LaCe<sub>2</sub>Fe<sub>3</sub>Ge<sub>9</sub> [Fmm2], +1.5% (001) biaxial strain; DFT-PBEsol; mean density of states in a window of roughly ±0.4 eV centred on E<sub>F</sub> 1.439 states/eV per atom; E(ε) − E(0) 4.896 meV/atom; average in-plane stress (tensile positive) 2.784 GPa
Sc<sub>3</sub>SnO<sub>2</sub> [P6<sub>3</sub>/mmc]; hybrid DFT (HSE06); mean density of states in a window of roughly ±0.4 eV centred on E<sub>F</sub> 0.362 states/eV per atom; isotropic shear modulus μ (Hill approximation) 83.36 GPa; modulus of elasticity (Hill average) 205.5 GPa; elastic stiffness coefficient c<sub>11</sub> 241.4 GPa; elastic stiffness coefficient c<sub>12</sub> 64.84 GPa; elastic stiffness coefficient c<sub>13</sub> 79.86 GPa
Hf3C2Sb [P63/mmc]; BEEF-vdW; mean density of states in a window of roughly ±0.4 eV centred on E<sub>F</sub> 0.342 states/eV per atom
AgGaSe<sub>2</sub> [Pmn2<sub>1</sub>]; DFT (r2SCAN); mean density of states in a window of roughly ±0.4 eV centred on E<sub>F</sub> 0.056 states/eV per atom; configurational energy (I-42d ordering taken as zero) 88.75 meV/atom
RuRh<sub>2</sub>In<sub>3</sub> [I4/mmm], +2.25% (001) biaxial strain; WC+SOC; mean density of states in a window of roughly ±0.4 eV centred on E<sub>F</sub> 0.396 states/eV per atom
Ag2NiGeSe4 [Pmn21]; DFT-PBEsol; mean density of states in a window of roughly ±0.4 eV centred on E<sub>F</sub> 0.633 states/eV per atom
TiCo<sub>6</sub>Al<sub>5</sub> [Cmmm]; DFT (r2SCAN); mean density of states in a window of roughly ±0.4 eV centred on E<sub>F</sub> 0.589 states/eV per atom
PuFe2 [P63/mmc]; PBEsol+SOC (remark: doubtful: the cells may be in different spin or electronic states, so their differences needn't come from the stated change); mean density of states in a window of roughly ±0.4 eV centred on E<sub>F</sub> 2.226 states/eV per atom